Calculated properties

orthorhombic NiPtRu4 [#65]
functional: HSE06 hybrid DFT
density of electronic states g(E) within roughly 0.2 eV on either side of the Fermi level: 0.717 states/eV per atom

tetragonal GaCo2Y3 [#123], in the unit cell of Sc3Co2Ga
functional: r2SCAN meta-GGA
density of electronic states g(E) within roughly 0.2 eV on either side of the Fermi level: 0.572 states/eV per atom